crystal; case; theory; remark; result
gaseous CuH2⁻; singlet, anion of: copper dihydride; ωB97X-D3(BJ); -; "harmonic frequency 1 of 4 (lowest to highest) 629 cm⁻¹; harmonic frequency 2 of 4 (lowest to highest) 629 cm⁻¹; harmonic frequency 3 of 4 (lowest to highest) 1466 cm⁻¹; harmonic frequency 4 of 4 (lowest to highest) 1605 cm⁻¹"
wurtzite GaN with B on 16.7% of the cation sites; stress-free, one quasi-random Ga40B8N48 cell, single domain; GGA-PBEsol; "the same calculation in r2SCAN+rVV10 missed its lab check; functionals disagree widely"; "d33 -0.6 pm/V; effective d33,f of a film clamped by its substrate, along c -0.95 pm/V"